First-principles data

ordered In₀.₅Ga₀.₅Sb(112̄0) (P3m1), 9.1 Å slab
functional: GGA-PBEsol
remark: doubtful: it includes the strain energy of another functional's geometry
surface energy per unit area: 0.40 J/m2

Al₃As₂Sb(112̄0) (P3m1), 6.2 Å slab
functional: GGA-PBEsol
surface energy per unit area: 0.73 J/m2

CaGaGeH (P3m1), (11-20) surface, 4.2 Å film
functional: LAK
remark: doubtful: it includes the strain energy of another functional's geometry
surface energy per unit area: 0.72 J/m2

Fe (Fm-3m), (111) surface, 5.9 Å film
functional: CHGNet 0.3.0 (machine-learned potential)
surface energy per unit area: 1.32 J/m2
experiment: Fe (phase not stated): mean surface energy = 1.95 J/m² (solid-vapor surface)

Na2HCl (R-3m), (11-20) surface, 5.6 Å film
functional: GGA-PBEsol
surface energy per unit area: 0.36 J/m2

ordered Sn₀.₅Si₀.₅O₂(010) (Cmmm), 6.5 Å slab
functional: rigid-ion Morse (force field)
surface energy per unit area: 1.79 J/m2

CrSi2-type HfSn₂(0001), 12.6 Å slab
functional: GGA-PBEsol
surface energy per unit area: 1.38 J/m2

HfMnGe(101̄0) (P6̄2m), 11.3 Å slab
functional: SevenNet-0 (machine-learned potential)
surface energy per unit area: 1.92 J/m2

copper (Cu), (110) slab, 7.5 Å slab
functional: LDA (VWN)
remark: doubtful: it includes the strain energy of another functional's geometry
surface energy per unit area: 2.12 J/m2
experiment: Cu (Fm-3m): mean surface energy = 1.65 J/m²

lithium iron arsenide (LiFeAs) (P4/nmm), (100) slab, 3.7 Å slab
functional: LDA
remark: doubtful: it includes the strain energy of another functional's geometry
surface energy per unit area: 1.59 J/m2

auric oxide (Au₂O₃) (Fdd2), (010) slab, 9.6 Å slab
functional: BLYP
remark: doubtful: it includes the strain energy of another functional's geometry
surface energy per unit area: 1.02 J/m2

cuprite-type silver(I) oxide(111), 8.1 Å slab
functional: LDA
surface energy per unit area: 0.73 J/m2

CdAl₂HfO₆(112̄0) (P3̄m1), 3.4 Å slab
functional: GGA-PBE
surface energy per unit area: 0.41 J/m2

W₃GeSi₅(100) (Fmm2), 4.6 Å slab
functional: MACE-MPA-0 (machine-learned potential)
surface energy per unit area: 1.73 J/m2

ScTlSe₂(112̄0) (R3̄m), 7.8 Å slab
functional: LAK
remark: doubtful: it includes the strain energy of another functional's geometry
surface energy per unit area: 0.45 J/m2

full-Heusler Co₂MnSi(110), 5.9 Å slab
functional: GGA-PBEsol
surface energy per unit area: 2.49 J/m2